When CoCN2 (space group P6_3/mmc) is calculated with HSE, the calculated direct band gap is 3.20 eV.
When interstitial C in Hf5Al2C3 (space group R-3m) is calculated with r²SCAN, the Eb of one added C atom is -0.71 eV, the ΔV on adding one C atom is 2.8 Å3 and the change in total magnetization of the cell upon insertion of one C atom is 0.00 Bohr magnetons.
When CaMg12Zn23O36 (space group Cm) is calculated with r2SCANh, the heat of formation is -2.09 eV atom⁻¹.
We ran r²SCAN on a dilute Ga solute in V2FeB2 (space group P4/mbm) and found that its solution energy of Ga on the Fe site is 0.66 eV, its solution energy of Ga on the Fe site at saturation is 1.20 eV and its relaxation volume of Ga on the Fe site is 2.6 Å3.